With PBE0-D3(BJ) on r²SCAN+rVV10 geometries, we obtain for the reaction Na-O + H2O → Na-OH + H-O of one molecule with one Na-O bond in amorphous Na2Si2O5 (at one 2.33 Å bond picked as typical, with the attacked Na bonded to 5 O, and the leaving O to 1 Si and 3 Na at angles of 94°, 101° and 113° to the bond) (remark: the same calculation in r2SCAN+rVV10 missed its lab check on reaction energies; a learned potential made the glass; other bonds change too; the search is unsure in glasses with a metal; the attacked bond doesn't fully break) a reaction energy (from the free gas and the empty glass, negative if favourable) of 0.50 eV.
With r²SCAN+rVV10 + transition-state theory with a kT/h prefactor, we obtain for a Si dangling bond (backed by two O and one Si) near the interface of SiO2 on Si(110) (1.4 Å into the amorphous SiO2 from interface 1, total charge 0, reaction: Si• + H2O → Si-OH + H) (remark: one path at one site in one model; the released atom ends up bonded, not free; an end point may not be fully relaxed; more than one step, with one saddle converged; not checked against measurements) a log10 of the zero-point-corrected reverse rate per second (at 125 °C) of 0.2 and a log10 of the zero-point-corrected reverse rate per second (at 400 °C) of 5.6.